First-principles data

orthorhombic Au1 In2 Pd3 [Amm2, #38] / r2SCAN+SOC / formation energy -0.48 eV/atom
CaLaRhCu [Amm2] / DFT (r2SCAN) / formation energy -0.43 eV/atom
rhombohedral ordered In0.25Ga0.75P0.75As0.25 [R3m, #160] / hybrid DFT (HSE06) / formation energy -0.43 eV/atom
monoclinic ordered Mg0.25Zn0.5Cd0.25Te0.5Se0.5 [Pm, #6] / MS2 (remark: doubtful: it includes the strain energy of another functional's geometry) / formation energy -0.65 eV/atom